r²SCAN+rVV10 run on fluorinated α-phase Al2O3(0001) with 15.3 F per square nanometre, ligand transfer F* + SiHCl(CH3)2 → H* + SiFCl(CH3)2, which hands H to a top Al atom (originally bonded to 3 O and 3 F), 1.37 nm² supercell (remark: this method missed its lab check on barriers) finished: activation energy from the adsorbed state = 3.00 eV, E_TS relative to the separated reactants = 2.71 eV, activation energy of the reverse reaction, measured from the adsorbed products = 2.32 eV, overall activation barrier including product desorption (maximum energy increase from any state to a subsequent one) = 3.00 eV
RPBE//r²SCAN+rVV10 run on fluorine-passivated wurtzite ZnO(10-10) with 11.9 fluorine atoms per nm², ligand transfer F* + SiHCl(CH3)2 → Cl* + SiHF(CH3)2, which hands Cl to a top Zn atom (originally bonded to 4 F and 1 O), 1.34 nm² supercell (remark: r2SCAN+rVV10 missed its lab check on barriers; a lower path may exist; the surface is metastable, as it has a lower form) finished: activation energy from the adsorbed state = 0.60 eV, E_TS relative to the separated reactants = 1.09 eV, activation energy of the reverse reaction, measured from the adsorbed products = 0.73 eV, overall activation barrier including product desorption (maximum energy increase from any state to a subsequent one) = 1.09 eV
RPBE//r²SCAN+rVV10 run on Si(001)-(2×1) with its surface layer replaced by Ge, otherwise H-covered, reaction SiHCl* → Si* + HCl(g) (elimination from an adsorbed fragment; the group's Cl leaves with one of its own H atoms) bridging the two atoms of one dimer (Ge and Ge), 2.36 nm² supercell (remark: not checked against measurements) finished: forward activation energy = 2.37 eV, reverse reaction barrier relative to the adsorbed product state = 0.47 eV
RPBE//r²SCAN+rVV10 run on clean Si0.25Ge0.75(001)-(2×1) strained to Si (−3.0%), reaction AsH3(g) → AsH2* + H* (dissociative adsorption) at the two atoms of one dimer (bare Si and bare Si), 2.36 nm² supercell (remark: r2SCAN+rVV10 missed its lab check on barriers; one random arrangement of the alloy) finished: activation energy from the adsorbed state = 0.54 eV, TS energy vs. separated reactants = 0.24 eV, barrier for the reverse reaction = 1.94 eV
r²SCAN+rVV10 run on Ti(0001) whose terrace holds 0.8 F atoms per nm², etch step *TiF + *F → TiF2(g) (the Ti is an adatom, and takes F from the terrace), 1.19 nm² supercell (remark: not checked against measurements; a higher saddle may lie on the way; r2SCAN+rVV10's magnetism here may be an artefact) finished: barrier height = 0.61 eV, activation energy of the reverse reaction, measured from the adsorbed products = 0.08 eV
HSE06-D3(BJ)//r²SCAN+rVV10 run on hydroxylated monoclinic HfO2(-111), with 2.3 terminal OH and 2.3 bridging OH per nm², reaction O-H* + MoO2Cl2 → O-MoO2Cl* + HCl, 1.31 nm² cell (remark: r2SCAN+rVV10 missed its lab check on barriers; a lower path may exist) finished: activation barrier from the adsorbed state = 0.45 eV, apparent activation energy relative to the separated reactants = -1.99 eV
rev-vdW-DF2//r²SCAN+rVV10 run on Si(100)(2×1) with two Cl atoms per dimer (one on each Si), etch step (*O)(*Si)(*SiCl)SiCl + Cl2(g) → (*O)(*Si)SiCl2 + *SiCl2 (Cl2 breaking the Si-Si dimer bond; O inserted in one of its back bonds), cell area 1.18 nm² (remark: r2SCAN+rVV10 missed its lab check on barriers; a lower path may exist) finished: activation energy from the adsorbed state = 0.46 eV, E_TS (relative to separated reactants) = 0.25 eV, overall activation energy (maximum energy increase from any state to any subsequent state) = 0.46 eV
RPBE//r²SCAN+rVV10 run on free sheet of graphene, etch step O3(g) → O (on 2 C) + O2 (near the surface, with no covalent bond to it) (O3 breaking its O-O bond), 1.30 nm² supercell (remark: not checked against measurements; its electronic state is in doubt) finished: activation energy from the adsorbed state = 1.08 eV, E_TS relative to the separated reactants = 1.00 eV, reverse activation barrier, E_a,rev = 1.13 eV